DFT results

compound & space group & case & functional & remark & result \\
\hline
Cr3Cs2Te4 & C2/c & - & DFT (r2SCAN) & the magnetic order is undecided & net magnetic moment μ 0.00 μB/atom \\
GaZn2Ta & P4/mmm & - & DFT (r2SCAN) & - & incompressibility 148 GPa \\
Pt8Si3B & Cm & (112) surface & DFT (r2SCAN) & - & surface energy σ 1.49 J/m2 \\
Bi3Lu4 & I-43d & - & r²SCAN+rVV10 & - & formation energy -0.72 eV/atom \\